Computed values

Crystal; Space group; Theory; Result
KCaGeCl5; C2/c, No. 15; r2SCAN+rVV10; "hole eff. mass (11° from bc-plane normal) 0.69 mₑ; hole mass 11° off the c-axis 7.3 mₑ; hole eff. mass (b direction) 11 mₑ"
Na4La3BiS8; R-3m, No. 166; r2SCAN+rVV10; "m_h* (ab plane) 0.82 mₑ; m*_h,∥c 2.0 mₑ"
Na3Rh2NpS6; C2/m, No. 12; r²SCAN; "hole eff. mass (b direction) 1.5 mₑ; effective mass of holes at 3° to the a-axis 1.8 mₑ; hole effective mass at 3° from the normal to the ab plane 17 mₑ"
MgZn4O5; P3m1, No. 156; r²SCAN; m_h* (ab plane) 1.5 mₑ
Ca2NiIrO6; P21/c, No. 14; r2SCAN+U; "hole eff. mass (b direction) 2.8 mₑ; hole effective mass at 5° from the normal to the ab plane 3.7 mₑ; effective mass of holes at 5° to the a-axis 4.2 mₑ"
BaAc2PtO5; P4/mbm, No. 127; r²SCAN; "m_h* (ab plane) 4.8 mₑ; m*_h,∥c 1.5 mₑ"
GdPaO4; R-3m, No. 166; r²SCAN; "m_h* (ab plane) 4.1 mₑ; m*_h,∥c 6.3 mₑ"
Cs2RbCd2Br7; I4/mmm, No. 139; r2SCAN+rVV10; "m_h* (ab plane) 2.3 mₑ; m*_h,∥c 48 mₑ"
Li3Mg5PbBi3; R3m, No. 160; r2SCAN+rVV10; "m_h* (ab plane) 0.32 mₑ; m*_h,∥c 12 mₑ"
Cs2Th(BO3)2; R-3m, No. 166; r²SCAN; m_h* (ab plane) 2.1 mₑ
Cu10Hg3Zn2Sn5S20; C2, No. 5; r²SCAN; "hole eff. mass (b direction) 1.0 mₑ; hole eff. mass (9° from bc-plane normal) 1.2 mₑ; hole mass 9° off the c-axis 1.7 mₑ"
C10H7Cu3I2N2S; C2/m, No. 12; r2SCAN+rVV10; "effective mass of holes at 2° to the a-axis 1.4 mₑ; hole eff. mass (b direction) 1.9 mₑ; hole effective mass at 2° from the normal to the ab plane 28 mₑ"
RbSi; I41/acd, No. 142; r²SCAN; "m_h* (ab plane) 1.5 mₑ; m*_h,∥c 1.9 mₑ"
Li4NiSi2O7; P1, No. 1; r2SCAN+U; "effective mass of holes at an angle of 7° to [10−1] 6.3 mₑ; effective mass of holes at 27° to the a-axis 22 mₑ"
Rb3KTl4Cl8; R-3m, No. 166; r2SCAN+rVV10; "m_h* (ab plane) 5.0 mₑ; m*_h,∥c 3.6 mₑ"
Na4PbSi2Te6; C2, No. 5; r2SCAN+rVV10; "effective mass of holes at an angle of 17° to [101] 0.64 mₑ; hole eff. mass (b direction) 1.2 mₑ; effective mass of holes at an angle of 11° to [10−1] 2.5 mₑ"
C20H19F; P-1, No. 2; r2SCAN+rVV10; "effective mass of holes at an angle of 18° to [101] 4.5 mₑ; effective hole mass along a direction 18 degrees from the crystallographic b axis 18 mₑ; effective mass of holes at an angle of 23° to [1−1−1] 37 mₑ"
gamma-LiAlO2; -; r²SCAN; "m_h* (ab plane) 3.0 mₑ; m*_h,∥c 4.2 mₑ"
CsK2MnH6; I4/mmm, No. 139; r²SCAN; "m_h* (ab plane) 29 mₑ; m*_h,∥c 14 mₑ"
C6H16Br4CuN2; P-1; r2SCAN+rVV10; "effective mass of holes at 7° to the a-axis 2.7 mₑ; effective hole mass along a direction 7 degrees from the crystallographic b axis 3.5 mₑ"
LiAgPb2F6; R-3, No. 148; r²SCAN; m_h* (ab plane) 16 mₑ
C7H12AgN5S3; P-1, No. 2; r2SCAN+rVV10; "effective mass of holes at 4° to the a-axis 1.9 mₑ; hole mass 5° off the (010) normal 13 mₑ"
Zn2Cr3O8; P63mc; r2SCAN+U; "m_h* (ab plane) 4.8 mₑ; m*_h,∥c 6.1 mₑ"
Mn3OF5; C2/m, No. 12; r2SCAN+U; "m*_h,∥c 2.3 mₑ; hole eff. mass (b direction) 2.6 mₑ; hole effective mass perpendicular to the bc plane 26 mₑ"
AmBr2F; Cm; r2SCAN+rVV10; "hole effective mass along [100] 6.9 mₑ; hole eff. mass (b direction) 16 mₑ"
BaLaBi2Se6; P21/c, No. 14; r2SCAN+rVV10; "effective mass of holes at an angle of 19° to [10−1] 0.26 mₑ; hole eff. mass (33° from bc-plane normal) 2.0 mₑ; hole eff. mass (b direction) 8.1 mₑ"
C15H13BrN2O; P21; r2SCAN+rVV10; "effective mass of holes at an angle of 9° to [101] 5.0 mₑ; hole eff. mass (b direction) 5.8 mₑ; effective mass of holes at an angle of 28° to [10−1] 21 mₑ"
NaOH·4H2O; P212121, No. 19; r2SCAN+rVV10; "m*_h,∥c 14 mₑ; hole effective mass along [100] 14 mₑ"
RbHgUCl6; P-31c; r2SCAN+rVV10; "m_h* (ab plane) 7.8 mₑ; m*_h,∥c 1.8 mₑ"
BaGa2GeSe6; P1, No. 1; r2SCAN+rVV10; "hole mass 22° off the (010) normal 0.53 mₑ; effective mass of holes at an angle of 17° to [1−11] 1.7 mₑ; effective mass of holes at an angle of 13° to [10−1] 2.7 mₑ"
C12H14N4NiO6; P-1, No. 2; r2SCAN+rVV10; "effective mass of holes at an angle of 13° to [01−1] 9.8 mₑ; effective mass of holes at an angle of 19° to [1−1−1] 13 mₑ"
Ba2Fe3F10; P21/c, No. 14; r2SCAN+U; hole eff. mass (b direction) 14 mₑ